First-principles data

Compound  Space group  Case  Theory  Remark  Result
the reaction Si3H8* → SiH3SiH2* + SiH3* on Si-terminated NiSi2(111) precovered with 7.8 CO per nm²  -  1.15 nm² cell  harmonic transition-state theory on optB88-vdW//rev-vdW-DF2  the same calculation in rev-vdW-DF2 missed its lab check on clean surfaces' barriers; the layer has a lower arrangement that the search missed; counts from the reactant's rearranged layer; the top may be too high, as its layer is in a higher form than the reactant's; the layer is metastable; only an estimate, as no saddle converged  log₁₀ of the reaction probability per gas-surface collision at 300 °C, without blocking by the layer -13.0
β-Ga2O3  C2/m  Co_{Ga} defect, 6-fold O-coordinated Ga site, mean distance 2.00 Å, total magnetic moment 1 μB for q = +1 and 0 μB for q = 0  r²SCAN  the spin is unsure; a lower electronic state was found; such barriers missed their lab check, and real ones can be far lower  electron capture barrier Eb (classical, CCD, initial charge state q = +1) 1.10 eV; nonradiative electron capture barrier in the Marcus approximation, charge state +1 before capture 1.22 eV
gas-phase dissociative electron attachment e⁻ + Al(EtCp)Me → AlMe + EtCp⁻  -  -  CCSD(T)//ωB97X-D3(BJ)  not checked against measurements  thermodynamic energy threshold E_thr at 0 K 0.20 eV
clean (100) surface of TiN  -  C atom (bonded to 3 H, and to Ti of the surface) of intact adsorbed CH3, coverage 0.86 × 10¹⁴ cm⁻²  r²SCAN ΔSCF on r²SCAN+rVV10 geometries  not checked against measurements; the hole is probably overscreened in this small cell  XPS chemical shift of C 1s vs. C bonded to 4 H in CH4(g) (adsorbate-free surface work function added) -4.96 eV; final-state (FS) term of the C 1s CLS (ref. C bound to 4 H in CH4 gas, adsorbate-free surface WF added) -3.37 eV
an intermediate of the gas-phase ligand exchange HfHI3 + BH3 → HfH2I2 + BH2I  -  singlet, with both the old and the new bonds  ωB97M-V//ωB97X-D3(BJ)  not checked against measurements  H_rel (298 K, separated reactants as zero) -96.5 kJ/mol
freestanding HfO2 membrane with (001) faces and 6 cation layers, derived from the polar oIII polymorph (Pca2_1)  -  polar axis c, 1×2 cell, with 2 × (OH⁻ added on the positive face and H⁺ added on the negative face), doped with 2 N for O and 1 O vacancy per 52 Å² cell, dopants in the outermost cation layer at the polarization's positive face  PBEsol on r²SCAN+rVV10 geometries  not checked against measurements; includes a lasting rearrangement of the host  E_sol (NH3 in, H2O out) 2.054 eV per N
isolated Cl atom on free-standing 1L h-BN with a hexagonal six-atom pore whose 6 rim atoms are each bonded to one H  -  -  r²SCAN+rVV10  not checked against measurements; roughly relaxed, and needn't be a minimum or a saddle  E − E_free atom with the atom fixed at the bottleneck of the widest channel 1.31 eV
oxygen vacancy with incorporated nitrogen near the interface between amorphous HfO2 and the amorphous InGa3Zn2O8 beneath it  -  at a depth of 1.4 Å in amorphous InGa3Zn2O8 from interface 1  r²SCAN  one site in one model; includes a wider rearrangement of the stack; a lower state of another sort isn't counted; a lower structure may be missing; the passivant doesn't stay bonded at the defect; its depth differs with its charge; not checked against measurements  energy required to remove the N atom to a free atom, with the Fermi level at the VBM of amorphous InGa3Zn2O8 7.03 eV; detachment energy of nitrogen as a free atom when the Fermi level lies at midgap of amorphous InGa3Zn2O8 4.47 eV
SiHI2 on the Ni-terminated (100) surface of δ-Ni2Si (axes b < a < c) bearing 15.3 Si atoms per nm²  -  slab area 1.05 × 10⁻¹⁴ cm² per cell  rev-vdW-DF2  this method missed its lab check on clean surfaces  ΔEf (vs. HI(g), SiH4(g), H2(g)) -2.48 eV
zinc blende AlN with Li on 4.17% of the cation sites and Ta on 4.17% of the cation sites  -  stress-free, one quasi-random Al44Li2Ta2N48 cell  LDA  not checked against measurements  relative energy (wurtzite phase = 0) 83.9 meV per formula unit
HfF4(-111)  -  top Hf atom (originally bonded to 6 F) carrying 4 OCH3 (the surface has 4 F fewer), 1.78 nm² cell  r²SCAN+rVV10  a state may be metastable  Bader partial charge on the hafnium atom 2.73 e; total Bader charge of the ligands -2.46 e; outward shift of the Hf atom 0.02 Å; shortest bond distance from the Hf atom to the surface 2.10 Å; number of remaining Hf–surface bonds 2
bare Al(111)  -  ordered monolayer of the carboxylic acid C12H22O2 (R-COOH → RCOO* + ½ H2, R = undec-10-enyl), 4.84 molecules per nm², 1 per cell  rev-vdW-DF2  -  number of gauche defects in the tails 0 per cell; average number of bonds between adsorbate and surface, Nb 2 per molecule; mean bonding distance between oxygen in the molecule and aluminum in the surface 1.93 Å
reaction Al(N(CH3)2)F2* → Al(N(CH3)2)F* + F* on Al-terminated D023-ZrAl3(110)  -  -  rev-vdW-DF2  this method puts whole depositions too far uphill  reaction energy at infinite separation of the adsorbed species 0.26 eV
C at an interstitial site near the interface between (1-100)-oriented 4H-SiC and its SiO2 overlayer  -  6.2 Å into 4H-SiC from interface 2, bonded to 1 C + 2 Si at charge +2 and to 4 Si at charge -2  HSE06  one site in one model; this method missed its lab check  position of the +2/+1 charge transition level relative to the valence-band maximum of 4H-SiC 0.79 eV; EC − E(+2/+1) for 4H-SiC 2.34 eV; ε(+2/+1) − E_VBM, a-SiO2 3.28 eV; (+2/+1) charge transition level below the CBM of amorphous SiO2 4.19 eV; position of the +1/0 charge transition level relative to the valence-band maximum of 4H-SiC 1.52 eV; EC − E(+1/0) for 4H-SiC 1.62 eV
vacant O site with NH introduced, near the interface of amorphous HfO2 on amorphous In2O3  -  at a depth of 2.4 Å in amorphous In2O3 from interface 1  HSE06  one site in one model; the passivant doesn't stay bonded at the defect; the defect moves or rebonds away from this site; this method missed its lab check  isotropic 14N hyperfine parameter at the most spin-polarized atom in charge state +5 42.8 MHz
GaN(10-10), with one F on each top Ga and one H on each top N  -  etch step *Ga + *NH + HF(g) + HF(g) → *Ga-F + *NH-H + HF(g) (HF splitting its H-F bond over Ga and NH, with a second HF as the proton's relay), 0.99 nm² cell  r²SCAN+rVV10  -  vacuum-aligned HOMO level of the starting slab -8.09 eV; lowest unoccupied level of the slab relative to the vacuum level before reaction -5.20 eV
CC(CF3)O on Ir(100)  -  -  rev-vdW-DF2  -  net Bader charge of the adsorbate -0.79 e; ΔΦ (after minus before adsorption) at one adsorbate per 1.19 nm² 0.31 eV; top harmonic vibrational frequency of the adsorbed species 1248 cm⁻¹
amorphous Ga-Zn-O with Ga:Zn = 5:1  -  Ga atom (bonded to 4 O at 1.82 to 1.87 Å) (the higher in coupling of 2 such), defect-free quenched configuration #5  HSE06 on r²SCAN geometries  such values missed their lab check; a learned potential made the glass  gallium-71 quadrupolar coupling C_Q 20.5 MHz
HfZrO4  Pc  C_{O} defect, 2Hf+2Zr-coordinated O site (mean 2.19 Å), net spin polarization 0 μB in the +2 charge state and 1 μB in the +1 charge state, +1 state taken in its metastable configuration  r²SCAN  it has rearranged away from the named sites; one charge is never the lowest (negative U); from an extrapolated curve; such values missed their lab check  E(q = +1, Req of q = +2) − E(q = +1, Req of q = +1) 0.90 eV; HR factor, q = +1, starting at the q = +2 geometry 28
reaction HfH(cyclo[CCHCHCHCH])(NH)Cl* → HfH(cyclo[CCHCHCHCH])(NH)* + Cl* on Hf/N-terminated HfN(100)  -  -  rev-vdW-DF2  this method missed its lab check  activation barrier relative to the adsorbed reactant 0.32 eV
SrHfO3 in the perovskite structure with 1 Zn and 2 La substituting for Hf and Sr, respectively, per 8 f.u.  -  lowest-energy config. found, stress = 0, SG P1, pseudocubic a ≤ b ≤ c  r²SCAN+rVV10  not checked against measurements; includes local shifts around the defects  average polar displacement of Hf along a 0.003 Å; mean Hf polar displacement along the b axis 0.008 Å; c component of the average Hf polar displacement 0.009 Å; ionic polarization calculated from formal charges 4.1 μC/cm2
Al3Sc  Pm-3m  L1_2, 2 GPa constant triaxial tension, additional tensile load along [100], other stress components relaxed, stress and strain referenced to the state under hydrostatic tension  r²SCAN  -  interatomic distance for the most elongated Al–Al neighbor pair under 0% tensile strain 2.908 Å; interatomic distance for the most elongated Al–Al neighbor pair under 1% tensile strain 2.921 Å; interatomic distance for the most elongated Al–Al neighbor pair under 2.5% tensile strain 2.940 Å; interatomic distance for the most elongated Al–Al neighbor pair under 5% tensile strain 2.973 Å; interatomic distance for the most elongated Al–Al neighbor pair under 7.5% tensile strain 3.007 Å; interatomic distance for the most elongated Al–Al neighbor pair under 10% tensile strain 3.040 Å
luzonite Ga3AlAs4  -  Ta_{Al} defect, alloy with an ordered atomic arrangement  HSE06  spin-orbit coupling matters here, and is left out; less sure for a partly filled d or f shell  (+1/0) donor level above the valence band 0.68 eV; (+1/0) donor level below the conduction band 0.99 eV
gaseous ZrCl(NH2)3  -  name: triamidochlorozirconium  binary-encounter-Bethe (BEB) theory on G0W0 levels//ωB97X-D3(BJ)  not checked against measurements  maximum of the total ionization cross section σ_ion(E) for electron collisions 17.1 Å²; electron impact energy at maximum σ_ion 72 eV